Simulation summary

MgSn6Ge7Te14 (#146) was studied in r2SCAN, of the electrons alone, at long wavelengths, where its refractive index n equals 6.268 and its birefringence δ equals 0.251.
CoSnTa2O8 (#71) was studied in HSE06, on the structure from r2SCAN+U, of the electrons alone, at long wavelengths, where its refractive index n equals 2.115 and its birefringence δ equals 0.246.
Within HSE06, on the structure from r2SCAN+U, of the electrons alone, at long wavelengths, SrLaGd2Cu2TaO10 (#2) is found to have a refractive index n of 2.150 and a birefringence δ of 0.142.
Within r2SCAN, of the electrons alone, at long wavelengths, Ca5Ti4O13 (#36) is found to have a refractive index n of 2.278 and a birefringence δ of 0.030.
Within r2SCAN, of the electrons alone, at long wavelengths, Bi13O20 (#195) is found to have a refractive index n of 2.436 and a birefringence δ of 0.000.
Within r2SCAN, of the electrons alone, at long wavelengths, h-WO3 (#193) is found to have a refractive index n of 2.244 and a birefringence δ of 0.288. In experiments on WO3 (P21/c), the refractive index is 2.5 (single crystal, 298 K, mean of principal indices, modified Chaulnes method) and the size of the birefringence is 0.42 (single crystal, 298 K, maximum birefringence, modified Chaulnes method).
Within HSE06, on the structure from r2SCAN+U, of the electrons alone, at long wavelengths, TiVO3 (#161) is found to have a refractive index n of 3.076 and a birefringence δ of 0.063.
Within HSE06, on the structure from r2SCAN+U, of the electrons alone, at long wavelengths, Na4CaFe3(PO4)4 (#2) is found to have a refractive index n of 1.664 and a birefringence δ of 0.023.
Nd2Zr3O9 (#2) was studied in HSEsol, of the electrons alone, at long wavelengths, where its refractive index n equals 2.100 and its birefringence δ equals 0.037.
WMoS8 (#38) was studied in r2SCAN, of the electrons alone, at long wavelengths, where its refractive index n equals 2.855 and its birefringence δ equals 0.980.
MoB2O6 (#5) was studied in HSE06, of the electrons alone, at long wavelengths, where its refractive index n equals 1.531 and its birefringence δ equals 0.164.
Within HSE06, of the electrons alone, at long wavelengths, Ruddlesden-Popper Sr2TiO4 (I4/mmm) is found to have a refractive index n of 2.051 and a birefringence δ of 0.030.
AlRe3O12 (#206) was studied in r2SCANh, of the electrons alone, at long wavelengths, where its refractive index n equals 1.541 and its birefringence δ equals 0.000.
LiBa3Nb2O5(BO3)2F (#38) was studied in PBEsol, of the electrons alone, at long wavelengths, where its refractive index n equals 2.025 and its birefringence δ equals 0.136.
CuBe4O5 (#115) was studied in HSE06, on the structure from r2SCAN+U, of the electrons alone, at long wavelengths, where its refractive index n equals 1.857 and its birefringence δ equals 0.003.
Within r2SCAN, of the electrons alone, at long wavelengths, GeSiAs2 (Cm) is found to have a refractive index n of 2.212 and a birefringence δ of 0.497.
Within HSEsol, of the electrons alone, at long wavelengths, Tl2Hg4GaCl9 (#2) is found to have a refractive index n of 1.849 and a birefringence δ of 0.263.
Within HSE06, of the electrons alone, at long wavelengths, Zr3TiNb4O12N4 (#1) is found to have a refractive index n of 2.570 and a birefringence δ of 0.109.
CdZnP4 (#76) was studied in HSEsol, of the electrons alone, at long wavelengths, where its refractive index n equals 2.904 and its birefringence δ equals 0.110.
Within HSEsol, of the electrons alone, at long wavelengths, TeSeO4 (#46) is found to have a refractive index n of 2.019 and a birefringence δ of 0.379.
Na14Ho13F53 (#1) was studied in r2SCAN0, of the electrons alone, at long wavelengths, where its refractive index n equals 1.432 and its birefringence δ equals 0.019.
Ti5O9(SO4) (P-1) was studied in HSE06, of the electrons alone, at long wavelengths, where its refractive index n equals 2.057 and its birefringence δ equals 0.269.
Within HSE06, on the structure from r2SCAN+U, of the electrons alone, at long wavelengths, Na8SrCaFe6(PO4)8 (P-1) is found to have a refractive index n of 1.658 and a birefringence δ of 0.025.
LaFeF6 (#148) was studied in HSE06, on the structure from r2SCAN+U, of the electrons alone, at long wavelengths, where its refractive index n equals 1.659 and its birefringence δ equals 0.053.